DFT results

| Formula | Space group | Method | Average Bader charge of Y [e] | Average Bader charge of Ni [e] | Average Bader charge of Ge [e] |
|---|---|---|---|---|---|
| Y3Ni2Ge2 | Immm | r²SCAN | 1.65 | -0.91 | -1.56 |